1. gaseous MoCl3(OMe), name: trichloro(methoxo)molybdenum: binary-encounter-Bethe (BEB) theory on G0W0 levels//ωB97X-D3(BJ) (remark: not checked against measurements) total electron-impact ionization cross section at 70 eV 19.9 Å², total electron-impact ionization cross section at 100 eV 19.3 Å², total electron-impact ionization cross section at 200 eV 15.3 Å², total electron-impact ionization cross section at 500 eV 8.94 Å², total electron-impact ionization cross section at 1000 eV 5.41 Å²